{"compound": "an α-In2Se3-type monolayer of Ga2S3", "system": "at +1% biaxial strain, uniform polarization reversal at fixed lattice", "method": "r²SCAN+rVV10", "remark": "not checked against measurements", "switching barrier [meV per 5-atom cell]": 72.99}
{"compound": "monolayer In2S3 in the α-In2Se3 structure", "system": "under +2% biaxial strain, homogeneous polarization switching with fixed lattice constants", "method": "DFT (PBEsol)", "remark": "not checked against measurements", "switching barrier [meV per 5-atom cell]": 49.00}
{"compound": "an α-In2Se3-type monolayer of In2Se3", "system": "at -4% biaxial strain, uniform polarization reversal at fixed lattice", "method": "r²SCAN+rVV10", "remark": "not checked against measurements", "switching barrier [meV per 5-atom cell]": 10.65}